{"compound": "InGaZnO4 (amorphous, low density, 5.24 g/cm³)", "system": "Ga atom (bonded to 5 O; 3.73 Å from the defect) at an O vacancy holding two H (charge 0; as two H on metals; the missing O was bonded to 2 In and 2 Zn; nearest metals In at 1.9 Å, In at 2.2 Å, Zn at 2.3 Å, Zn at 2.3 Å and Ga at 3.4 Å)", "method": "LAK on r2SCAN geometries", "remark": "such values missed their lab check; a learned potential made the glass", "quadrupole coupling C_Q of ⁷¹Ga [MHz]": -15.1}